First-principles data

formula, space group, system, theory, bond length H-Al (at the defect) [Å], net spin moment [μB]
α-Al₂O₃, R3̄c, "hafnium atom occupying an aluminum lattice site adjacent to a hydrogen interstitial (Hf_Al–Hᵢ), charge state -2, C1 symmetry", r2SCAN, 1.637, 0